{"formula": "CaCd2O6Zn3", "sg": "P3m1", "xc": "DFT-PBE", "crystal density [g/cm^3]": 5.205, "mean nearest-neighbor separation [Å]": 2.053, "cell length a [Å]": 3.480, "lattice parameter c [Å]": 16.95, "average nearest-neighbor distance at the 4-coordinate Ca site [Å]": 2.199}